| crystal | symmetry | system | theory | density of states within about 0.2 eV of the Fermi energy [states/eV per atom] |
|---|---|---|---|---|
| PtPdGe2 | Pmn2_1, orthorhombic | at 7.5 GPa | optB88-vdW | 0.256 |